Computed values

KRb2Tl3I6 (space group No. 12) by PET-OMAD-S (machine-learned potential) -> bulk modulus 15 GPa
delafossite AgInO2 (space group No. 166), point defect Li_Ag, substituted fraction x = 1/7 by r2SCAN -> lattice constant a 3.288 Å, lattice constant c 18.72 Å, mean distance from the doped site to its 2 nearest neighbours 1.899 Å, change in volume per atom -0.976 %
K2LiInAs2 (space group Cmce), (010) surface, 7.8 Å film by r2SCAN -> surface energy 0.16 J/m²
CdHg2S3 (space group Cmc21), (100) surface, 18.6 Å film by r2SCAN -> electron affinity 4.29 eV
La3Co2In4 (space group No. 143), neutral point defect V_La, supercell size: 27 atoms, reference: pure elements by HSE06 (remark: doubtful: it includes the strain energy of another functional's geometry) -> formation energy -1.75 eV
Sc2In3GaN6 (space group No. 12), neutral point defect In_Sc, supercell size: 36 atoms, reference: pure elements by PBEsol -> formation energy 4.21 eV
Fe3Co4Pt2Ni (space group No. 99), neutral point defect V_Co (site 4 of 4), supercell size: 40 atoms, reference: pure elements by PBEsol -> formation energy 1.21 eV
In2Ga5P3Sb4 (space group No. 8), point defect N_P (next to 4 In), substituted fraction x = 1/9 by r2SCAN -> substitution energy 1.45 eV